First-principles data

corundum (alumina), hydrogen at an interstitial site paired with zirconium replacing aluminum, charge -1, spin 1/2, about C1 symmetry, nucleus: O with 3 Al at 1.81 to 1.90 Å and 1 Zr at 2.11 Å, 2.11 Å from the atom with the most spin by HSE06 => principal component of A(¹⁷O) with the smallest absolute value 6.75 MHz, intermediate-magnitude principal value of the ¹⁷O hyperfine tensor -8.35 MHz, largest-magnitude principal value of the ¹⁷O hyperfine tensor 8.40 MHz, core-polarization contribution to the ¹⁷O isotropic hyperfine coupling constant 2.68 MHz
HfO2 (hafnium oxide) (No. 29), nitrogen replacing oxygen paired with magnesium replacing hafnium, charge +2, spin 1/2, on the O site with 3 Hf at a mean 2.10 Å, about C1 symmetry, nucleus: O with 4 Hf at 2.12 to 2.28 Å, 2.55 Å from the atom with the most spin by HSE06 (remark: the electron may be partly the host's own) => principal component of A(¹⁷O) with the smallest absolute value -1.58 MHz, intermediate-magnitude principal value of the ¹⁷O hyperfine tensor -1.65 MHz, largest-magnitude principal value of the ¹⁷O hyperfine tensor -9.85 MHz, core-polarization contribution to the ¹⁷O isotropic hyperfine coupling constant 1.85 MHz
ordered Hf0.5Zr0.5O2 (No. 7), titanium replacing hafnium paired with aluminum replacing zirconium, polar orthorhombic phase, Hf and Zr in alternate (001) planes, charge 0, spin 1/2, about C1 symmetry, nucleus: O with 1 Al at 1.98 Å, 1 Zr at 2.03 Å and 1 Hf at 2.14 Å, 2.47 Å from the atom with the most spin by HSE06 (remark: a lower, rearranged state exists) => principal component of A(¹⁷O) with the smallest absolute value -1.59 MHz, intermediate-magnitude principal value of the ¹⁷O hyperfine tensor -1.93 MHz, largest-magnitude principal value of the ¹⁷O hyperfine tensor -47.3 MHz, core-polarization contribution to the ¹⁷O isotropic hyperfine coupling constant 12.7 MHz
MgO (Fm-3m), N on O's site next to Na on Mg's site, charge 0, spin 1, about C2v symmetry, nucleus: O with 6 Mg at 2.09 to 2.15 Å, 2.92 Å from the atom with the most spin, mean of 2 alike by HSE06 => principal component of A(¹⁷O) with the smallest absolute value 0.42 MHz, intermediate-magnitude principal value of the ¹⁷O hyperfine tensor 0.43 MHz, largest-magnitude principal value of the ¹⁷O hyperfine tensor -13.8 MHz, core-polarization contribution to the ¹⁷O isotropic hyperfine coupling constant 3.75 MHz
bixbyite In2O3 (Ia-3), Os on In's site, charge +3, spin 1, on the In site with 6 O at a mean 2.19 Å, about C2 symmetry, nucleus: O with 1 Os at 1.85 Å and 3 In at 2.38 to 2.44 Å, 1.85 Å from the atom with the most spin, mean of 2 alike by HSE06 => principal component of A(¹⁷O) with the smallest absolute value -0.08 MHz, intermediate-magnitude principal value of the ¹⁷O hyperfine tensor 8.28 MHz, largest-magnitude principal value of the ¹⁷O hyperfine tensor -23.1 MHz, core-polarization contribution to the ¹⁷O isotropic hyperfine coupling constant 6.70 MHz
hexagonal La2O3 (P-3m1), Al on La's site next to interstitial O, charge +1, spin 1/2, about C1 symmetry, nucleus: O with 1 O at 1.34 Å and 3 La at 2.57 to 3.18 Å, part of the defect and with the most spin by HSE06 => principal component of A(¹⁷O) with the smallest absolute value 49.1 MHz, intermediate-magnitude principal value of the ¹⁷O hyperfine tensor 51.1 MHz, largest-magnitude principal value of the ¹⁷O hyperfine tensor -249 MHz, core-polarization contribution to the ¹⁷O isotropic hyperfine coupling constant 84.1 MHz
monoclinic ZrO2 (P21/c), La on Zr's site next to Nb on Zr's site, charge -1, spin 1/2, about C1 symmetry, nucleus: O with 1 Nb at 2.15 Å and 3 Zr at 2.16 to 2.27 Å, 2.15 Å from the atom with the most spin by HSE06 => principal component of A(¹⁷O) with the smallest absolute value 4.03 MHz, intermediate-magnitude principal value of the ¹⁷O hyperfine tensor -4.56 MHz, largest-magnitude principal value of the ¹⁷O hyperfine tensor 5.09 MHz, core-polarization contribution to the ¹⁷O isotropic hyperfine coupling constant 1.04 MHz
hafnon (hafnium silicate), hafnium-site vacancy paired with titanium replacing hafnium, charge -1, spin 1/2, about C1 symmetry, nucleus: O with 1 Si at 1.69 Å and 1 Hf at 2.36 Å, with the most spin by HSE06 (remark: this charge is never the stable one) => principal component of A(¹⁷O) with the smallest absolute value 85.5 MHz, intermediate-magnitude principal value of the ¹⁷O hyperfine tensor 88.7 MHz, largest-magnitude principal value of the ¹⁷O hyperfine tensor -302 MHz, core-polarization contribution to the ¹⁷O isotropic hyperfine coupling constant 109 MHz
zircon-type ZrSiO4, oxygen-site vacancy paired with fluorine replacing oxygen, charge -2, spin 1/2, about Cs symmetry, nucleus: O with 1 Si at 1.62 Å and 2 Zr at 2.13 to 2.26 Å, 3.88 Å from the atom with the most spin, mean of 2 alike by HSE06 => principal component of A(¹⁷O) with the smallest absolute value -7.81 MHz, intermediate-magnitude principal value of the ¹⁷O hyperfine tensor -7.99 MHz, largest-magnitude principal value of the ¹⁷O hyperfine tensor -11.9 MHz, core-polarization contribution to the ¹⁷O isotropic hyperfine coupling constant 0.74 MHz
beta-gallium oxide (No. 12), nitrogen replacing oxygen paired with lithium replacing gallium, charge +2, spin 1/2, on the Ga site with 4 O at a mean 1.84 Å and the O site with 3 Ga at a mean 1.87 Å, about C1 symmetry, nucleus: O with 4 Ga at 1.88 to 2.10 Å, 3.63 Å from the atom with the most spin by HSE06 => principal component of A(¹⁷O) with the smallest absolute value -5.44 MHz, intermediate-magnitude principal value of the ¹⁷O hyperfine tensor -5.61 MHz, largest-magnitude principal value of the ¹⁷O hyperfine tensor -9.18 MHz, core-polarization contribution to the ¹⁷O isotropic hyperfine coupling constant 0.76 MHz
tetragonal germanium dioxide, vanadium replacing germanium, charge 0, spin 1/2, about D2h symmetry, nucleus: O with 2 Ge at 1.88 Å and 1 V at 1.92 Å, 1.92 Å from the atom with the most spin, mean of 2 alike by HSE06 => principal component of A(¹⁷O) with the smallest absolute value 3.30 MHz, intermediate-magnitude principal value of the ¹⁷O hyperfine tensor 4.06 MHz, largest-magnitude principal value of the ¹⁷O hyperfine tensor 6.09 MHz, core-polarization contribution to the ¹⁷O isotropic hyperfine coupling constant -2.62 MHz
alpha-quartz silica (No. 154), zirconium replacing silicon paired with aluminum replacing silicon, charge 0, spin 1/2, about C1 symmetry, nucleus: O with 2 Si at 1.61 to 1.62 Å, 4.75 Å from the atom with the most spin by HSE06 (remark: HSE06, which gave the structure, may spread the hole too far) => principal component of A(¹⁷O) with the smallest absolute value 3.57 MHz, intermediate-magnitude principal value of the ¹⁷O hyperfine tensor 3.64 MHz, largest-magnitude principal value of the ¹⁷O hyperfine tensor -7.93 MHz, core-polarization contribution to the ¹⁷O isotropic hyperfine coupling constant 3.15 MHz
cubic yttrium oxide (No. 206), hydrogen at an interstitial site paired with an yttrium-site vacancy, charge -1, spin 1/2, on the Y site with 6 O at a mean 2.28 Å, about C1 symmetry, nucleus: O with 4 Y at 2.28 to 2.35 Å, 2.81 Å from the atom with the most spin by HSE06 (remark: this charge is never the stable one) => principal component of A(¹⁷O) with the smallest absolute value -2.37 MHz, intermediate-magnitude principal value of the ¹⁷O hyperfine tensor -2.49 MHz, largest-magnitude principal value of the ¹⁷O hyperfine tensor -35.9 MHz, core-polarization contribution to the ¹⁷O isotropic hyperfine coupling constant 9.43 MHz